Calculated properties

Formula & Space group & Case & Theory & Remark & Electron effective mass [electron masses] \\
\hline
Mg6SSe4Te & P3m1 & - & DFT-PBE & - & 0.21 \\
GeSi3 & Cm & +1% uniaxial deformation along [001] & GFN1-xTB (tight binding) & doubtful: the gap is so narrow that the bands may be inverted & 0.34 \\